{"formula": "A-type La2O3", "case": "V_O-Y_La, defect charge +1, S = 1/2, O position (6 × La, d_avg = 2.73 Å), ~Cs point symmetry", "xc": "DD-PBE0 on HSE06 geometries", "net spin on all the La atoms [electrons]": 0.62, "net spin on all the O atoms [electrons]": 0.28, "net spin on all the Y atoms [electrons]": 0.11}